Computed values

| Crystal | Case | Theory | Remark | Result |
|---|---|---|---|---|
| bare CoSi2(111), ending in a Si-Co-Si trilayer | Cl atom (in ClHSi; bonded to Si) of reacted SiH2Cl2 (split into ClH2Si (on Co and Si) and Cl (on Co and Si)), coverage 0.91 per nm² | RPBE ΔSCF on r2SCAN+rVV10 geometries | not checked against measurements; other products may be lower | Cl 2p3/2 core-electron binding energy shift (ΔCEBE) relative to Cl bound to Si in an isolated SiH2Cl2 molecule once the adsorbate-free substrate's work function is added -2.18 eV |
| H-covered GaP(001)-2×2 | reaction GaCH3(g) + H* → GaH(CH3)* (insertion in a surface bond) at a surface P atom, one H on each dimer, 1.18 nm² cell | rev-vdW-DF2//r2SCAN+rVV10 | not checked against measurements | E_ads before reaction (negative = bound) -0.74 eV; energy change on going from the separated reactants to the product -1.44 eV |
| Zr(NEtMe)4 adsorbed on amorphous SiO2 with 4.1 Si-CH3 per nm² | adsorbed as the whole molecule, 0.69 per square nanometre | r2SCAN+rVV10 | one small patch, and a learned potential made the glass | shortest adsorbate-surface Zr(ads)···H(surf) contact (non-bonded) 3.41 Å; largest-magnitude change in Zr-N bond length on adsorption (signed) -0.010 Å |
| O vacancy near the interface of SiO2 on Si-strained Si0.75Ge0.25(001) | at a depth of 1.8 Å in amorphous SiO2 from interface 1 | HSE06 | one site in one model; shallow levels aren't counted | defect charge q stable over the whole Si0.75Ge0.25 bandgap 0.00 e |